gaseous AlMe2(CH2SiMe3), name: dimethyl(trimethylsilylmethyl)aluminium by ωB97M-V//ωB97X-D3(BJ) -> positive-ion energy change on relaxing from the neutral's geometry -0.83 eV
electron-induced loss of a singly charged oxygen cation from gas-phase CH₂CHO leaving neutral C₂H₃ and 2 free electrons, parent molecule: vinoxy radical by ωB97M-V//ωB97X-D3(BJ) (remark: not checked against measurements; unsure, as CCSD(T) disagrees) -> thermodynamic threshold energy at 0 K 19.30 eV
gaseous GeMe(OMe)2, name: dimethoxo(methyl)germanium by ωB97M-V//ωB97X-D3(BJ) -> weight of Ge-centered 4p orbitals in the relaxed anion's excess-electron orbital 42 %, weight of Ge-centered 4s orbitals in the relaxed anion's excess-electron orbital 22 %, weight of C-centered 2p orbitals in the relaxed anion's excess-electron orbital 14 %, weight of O-centered 2p orbitals in the relaxed anion's excess-electron orbital 12 %, weight of H-centered 1s orbitals in the relaxed anion's excess-electron orbital 4 %, RMS orbital radius of the additional electron in the relaxed negative ion 1.9 angstrom
the reaction Ta(C2H5)Cl4* + H* → TaCl4* + C2H6* on Al-terminated Al3Ta(110) by harmonic transition-state theory on rev-vdW-DF2 (remark: this method missed its lab check on barriers; a lower minimum lies just before the saddle) -> log10 of the forward rate constant in site⁻¹ s⁻¹ at 200 °C and unit coverages 9.8, log10 of the forward rate constant in site⁻¹ s⁻¹ at 300 °C and unit coverages 10.3, log10 of the forward rate constant in site⁻¹ s⁻¹ at 400 °C and unit coverages 10.7
Mo at the Σ7 (21-30)[0001] symmetric tilt grain boundary in hcp Ru, one solute atom per 0.61 nm² by DFT-PBEsol (remark: only its sign in r2SCAN was checked against measurements; the host has moments that may be an artifact) -> change in Griffith work of interfacial separation per solute atom (Rice-Wang, negative if embrittling), solute kept at the site where cleavage finds it 0.27 eV
dissociation of adsorbed CH₃C(CH)OH into adsorbed CH₃C(CH)O and H on the Ni/Si-terminated NiSi(111) surface by harmonic transition-state theory on optB88-vdW//rev-vdW-DF2 (remark: the same calculation in rev-vdW-DF2 missed its lab check on barriers) -> log₁₀ of the forward rate constant kf (s⁻¹) at 200 °C 7.1, log₁₀ of the forward rate constant kf (s⁻¹) at 300 °C 8.1, log₁₀ of the forward rate constant kf (s⁻¹) at 400 °C 8.8, base-10 logarithm of the per-site reverse rate constant in s⁻¹ at 300 °C and unit coverages -4.4
ionizing electron–GaCl(OH₂) collision in the gas phase that yields the GaCl cation, a neutral H₂O fragment and 2 free electrons by PBE0-D3(BJ)//ωB97X-D3(BJ) (remark: not checked against measurements) -> thermodynamic threshold energy at 0 K 10.12 eV
gas-phase reaction SiCl3OCH(CH3)2 → SiCl3OCHCH3 + CH3 by a collision-limit estimate on CCSD(T)//PBE0-D3(BJ) with Lindemann falloff (remark: not checked against measurements) -> log10 of an upper bound on the rate constant in s⁻¹ at 300 °C, in 100 Pa of N₂ -14.1